Formula; Symmetry; Method; Remark; Net magnetic moment [μB/atom]
PrVO4; P21/c; r²SCAN; 4f moments left out; 0.00